tantalum niobium boride TaNb₂B₄ [Immm] by r²SCAN -> Ta 5d projected DOS at the Fermi level (states/eV per Ta atom) 0.47, Nb 4d projected DOS at the Fermi level (states/eV per Nb atom) 0.54, B 2p projected DOS at the Fermi level (states/eV per B atom) 0.067
La2Pd3PtZn4 [P-4m2] by r²SCAN -> La 5d projected DOS at the Fermi level (states/eV per La atom) 0.95, La 4f projected DOS at the Fermi level (states/eV per La atom) 0.097, Pd 4d projected DOS at the Fermi level (states/eV per Pd atom) 0.16, Pt 5d projected DOS at the Fermi level (states/eV per Pt atom) 0.20, Zn 3d projected DOS at the Fermi level (states/eV per Zn atom) 0.008
intermetallic TiNbPt₂ [P4/mmm] by r²SCAN -> Ti 3d projected DOS at the Fermi level (states/eV per Ti atom) 0.79, Nb 4d projected DOS at the Fermi level (states/eV per Nb atom) 0.87, Pt 5d projected DOS at the Fermi level (states/eV per Pt atom) 0.29
V2GaN [P63/mmc] by r²SCAN -> V 3d projected DOS at the Fermi level (states/eV per V atom) 1.21, Ga 4s projected DOS at the Fermi level (states/eV per Ga atom) 0.021, Ga 4p projected DOS at the Fermi level (states/eV per Ga atom) 0.10, N 2p projected DOS at the Fermi level (states/eV per N atom) 0.10
Zr3MnB7 [Cmcm] by r²SCAN -> Zr 4d projected DOS at the Fermi level (states/eV per Zr atom) 0.35, Mn 3d projected DOS at the Fermi level (states/eV per Mn atom) 0.71, B 2p projected DOS at the Fermi level (states/eV per B atom) 0.070
HgBePO₄ [Pna2₁] by r²SCAN -> Hg 5d projected DOS at the Fermi level (states/eV per Hg atom) 0.012, P 3p projected DOS at the Fermi level (states/eV per P atom) 0.001, O 2p projected DOS at the Fermi level (states/eV per O atom) 0.019
intermetallic Ni₇Zn₃ [C2/m] by r²SCAN -> Ni 3d projected DOS at the Fermi level (states/eV per Ni atom) 0.69, Zn 3d projected DOS at the Fermi level (states/eV per Zn atom) 0.016
ordered Zr₀.₅Ti₀.₅Ta [F-43m] by r²SCAN -> Zr 4d projected DOS at the Fermi level (states/eV per Zr atom) 1.02, Ti 3d projected DOS at the Fermi level (states/eV per Ti atom) 1.06, Ta 5d projected DOS at the Fermi level (states/eV per Ta atom) 1.02
intermetallic ScCu₄In [F-43m] by r²SCAN -> Sc 3d projected DOS at the Fermi level (states/eV per Sc atom) 0.13, Cu 3d projected DOS at the Fermi level (states/eV per Cu atom) 0.019, In 5s projected DOS at the Fermi level (states/eV per In atom) 0.001, In 5p projected DOS at the Fermi level (states/eV per In atom) 0.13
cobalt gallium germanide Co₃Ga₂Ge [Cmmm] by r²SCAN -> Co 3d projected DOS at the Fermi level (states/eV per Co atom) 0.45, Ga 4s projected DOS at the Fermi level (states/eV per Ga atom) 0.032, Ga 4p projected DOS at the Fermi level (states/eV per Ga atom) 0.14, Ge 4s projected DOS at the Fermi level (states/eV per Ge atom) 0.040, Ge 4p projected DOS at the Fermi level (states/eV per Ge atom) 0.15
Fe3Cu [Cmmm] by r²SCAN -> Fe 3d projected DOS at the Fermi level (states/eV per Fe atom) 0.41, Cu 3d projected DOS at the Fermi level (states/eV per Cu atom) 0.14
Mg4InGa [P4/mmm] by r²SCAN -> In 5s projected DOS at the Fermi level (states/eV per In atom) 0.035, In 5p projected DOS at the Fermi level (states/eV per In atom) 1.02, Ga 4s projected DOS at the Fermi level (states/eV per Ga atom) 0.025, Ga 4p projected DOS at the Fermi level (states/eV per Ga atom) 1.06